{"compound": "Zn3Cd2In2S8", "space_group": "F222, no. 22", "method": "HSE06", "calculated energy band gap [eV]": 2.33}
{"compound": "NaLiSrSiO4", "space_group": "I-4", "system": "-3% biaxial strain in the (001) plane", "method": "r2SCAN+D4", "energy relative to the unstrained structure [meV per atom]": 10.70, "mean in-plane normal stress in the tension-positive convention [GPa]": -4.703}
{"compound": "linzhiite (FeSi2)", "method": "SevenNet-l3i5 (machine-learned potential)", "lowest optical-branch frequency at the BZ center (negative for an imaginary mode) [cm⁻¹]": 250.9}
{"compound": "NbV2", "space_group": "Fd-3m, no. 227", "method": "PBEsol", "volume per atom [Å3/atom]": 14.7}
{"compound": "InAl4P5", "space_group": "R3m, no. 160", "system": "(0001) in-plane biaxial strain of +0.5%", "method": "r²SCAN", "calculated energy band gap [eV]": 1.47}
{"compound": "Hf2MoAl3", "space_group": "R-3m, no. 166", "method": "AM05", "electronic density of states near the Fermi level (within about 0.2 eV) [states/eV per atom]": 0.668}
{"compound": "Al3NiPt4", "space_group": "I4/mmm", "method": "EAM (force field)", "remark": "doubtful: it relaxed to a cell whose proportions differ from the given one's by over 8%", "Debye temperature (elastic) [K]": 296.0}
{"compound": "BaHfSb2O8", "space_group": "P-3m1, no. 164", "method": "r2SCAN+D3(BJ)-ATM", "remark": "doubtful", "harmonic mean of the directional hole effective masses [m₀]": 2.703}
{"compound": "IrAl5", "space_group": "Pmmm", "method": "MACE-MPA-0 (machine-learned potential)", "formation enthalpy [eV per atom]": -0.30}
{"compound": "LaAuO2", "space_group": "R-3m", "method": "optPBE-vdW", "remark": "without LO-TO splitting", "highest-frequency Γ mode without LO–TO splitting [cm⁻¹]": 604}
{"compound": "HfV2C", "space_group": "Cmmm, no. 65", "system": "keeping the HfTi2C lattice", "method": "HSE06", "magnetic moment [μ_B/atom]": 0.25}
{"compound": "KNaIn2Si2", "space_group": "P4mm, no. 99", "method": "PBEsol", "volume per atom [Å3/atom]": 26.1}
{"compound": "Ga4P2AsSb", "space_group": "P3m1", "method": "SG4", "second-order elastic constant C44 [GPa]": 31.60, "Poisson's ratio (Hill)": 0.273, "empirically estimated Vickers hardness [GPa]": 5.613, "longitudinal wave velocity of the polycrystalline aggregate [km/s]": 4.906, "aggregate shear-wave velocity V_S [km/s]": 2.742, "Debye temperature (elastic) [K]": 321.6}
{"compound": "Sn3GeSi2", "space_group": "Imm2", "method": "LDA", "remark": "without LO-TO splitting", "highest-frequency Γ mode without LO–TO splitting [cm⁻¹]": 358}
{"compound": "AuAgCu2", "space_group": "I4/mmm", "method": "r²SCAN", "in-plane ρλ product [10⁻¹⁶ Ω m²]": 8.311, "ρλ along the c-axis [10⁻¹⁶ Ω m²]": 8.243}
{"compound": "CaSnSb2O8", "space_group": "Cmmm", "method": "PBEsol", "remark": "doubtful: it relaxed to a cell whose proportions differ from the given one's by over 8%; without LO-TO splitting", "highest-frequency Γ mode without LO–TO splitting [cm⁻¹]": 739}
{"compound": "In3NP2", "space_group": "P63mc, no. 186", "method": "r²SCAN", "lowest optical-branch frequency at the BZ center (negative for an imaginary mode) [cm⁻¹]": 32.96}
{"compound": "Sc2InAl2N5", "space_group": "R-3m, no. 166", "system": "at a pressure of 12 GPa", "method": "r²SCAN", "length of lattice vector a [Å]": 3.035, "cell length c [Å]": 37.31, "density [g/cm3]": 5.500, "average nearest-neighbor distance ⟨d_NN⟩ [Å]": 2.120, "minimum distance from Sc to its nearest neighbors [Å]": 2.185, "first-shell Sc bond distance (max.) [Å]": 2.185}
{"compound": "Heusler YAg2In", "method": "LDA", "electronic density of states near the Fermi level (within about 0.2 eV) [states/eV per atom]": 0.332, "mean Fermi velocity ⟨v_F⟩ [10⁵ m/s]": 7.361}
{"compound": "MgZnO2", "space_group": "Cmmm, no. 65", "method": "PBEsol", "remark": "doubtful: the pseudopotential, basis or grid may have caused an error", "lowest optical-branch frequency at the BZ center (negative for an imaginary mode) [cm⁻¹]": 62.85}
{"compound": "SrPtTeO6", "space_group": "P312, no. 149", "system": "(0001) in-plane biaxial strain of -3%", "method": "PBEsol", "static dielectric constant ε_0": 8.9}
{"compound": "Tl2SeSO5", "space_group": "P1, no. 1", "system": "keeping the Cs2SeSO5 lattice", "method": "HSE06", "average nearest-neighbor distance ⟨d_NN⟩ [Å]": 1.830, "mean radius of the first coordination shell around the thallium site [Å]": 3.187}
{"compound": "Ta2CoAl3", "space_group": "R-3m, no. 166", "system": "+0.5% uniaxial strain parallel to [11-20]", "method": "PBEsol", "volume per atom [Å3/atom]": 14.4}
{"compound": "Li2Zn2AsP", "space_group": "Cm, no. 8", "system": "under uniaxial strain of +2.4% in the [100] direction, other dimensions fixed", "method": "SevenNet-l3i5 (machine-learned potential)", "energy relative to the unstrained structure [meV per atom]": 2.976, "tension-positive uniaxial stress [GPa]": 2.422}